crystal; system; theory; remark; ¹⁷O C_Q [MHz]
low-density non-crystalline InGaZnO4 (mass density 4.75 g/cm³); "O atom (bonded to 1 In and 2 Ga; 3.08 Å from the defect) at an O vacancy (charge 0; the missing O was bonded to 1 Ga and 2 Zn; nearest metals Ga at 1.5 Å, Zn at 1.7 Å, Zn at 2.8 Å, In at 3.1 Å and Ga at 3.6 Å)"; LAK on r2SCAN geometries; "such values missed their lab check; a learned potential made the glass; the sign means little, as η is near 1"; 3.58